First-principles data

* Al$_{6}$InP$_{5}$As$_{2}$ (No. 44), neutral P monovacancy (site 1 of 5), 28-atom simulation cell: PBEsol avg. 1NN radial relaxation around the defect (+ outward, − inward) -0.118 Å, max. displacement of host atoms 0.763 Å